{"formula": "non-crystalline SiO₂ with 4.1 surface OH per nm²", "case": "reaction O-H* + Si2Cl6 → O-Si(SiCl3)Cl2* + HCl (first ligand exchange; SiCl3 = trichlorosilyl), lateral cell area of 1.45 nm²", "xc": "HSE06-D3(BJ)//r²SCAN+rVV10", "remark": "r2SCAN+rVV10 missed its lab check on barriers; one patch of a glass that a learned potential made", "barrier height referenced to the adsorbed state [eV]": 0.94, "E_TS relative to separated reactants [eV]": -0.03, "energy barrier of the reverse surface reaction, from adsorbed products [eV]": 1.05, "max(E_j − E_i) over all states i and later states j of the reaction path, including the desorbed state [eV]": 0.94}
{"formula": "non-crystalline HfO₂ with 6.7 surface OH groups per square nanometer", "case": "reaction [C5H7O2]* + Hf(OtBu)4 → OtBu* + [C5H7O2]Hf(OtBu)3* (Hf(OtBu)4 = tetrakis(tert-butoxo)hafnium) at a full inhibitor layer of acetylacetone (enol) (bound by Hacac + OH* → C5H7O2* + H2O; 3.3 per nm²), slab cell with a surface area of 1.19 nm²", "xc": "r²SCAN+rVV10", "remark": "not checked against measurements; a higher saddle may lie on the way; an unconfirmed saddle; crowded by its periodic images; one patch of a glass that a learned potential made", "surface reaction barrier starting from the adsorbed state [eV]": 3.43}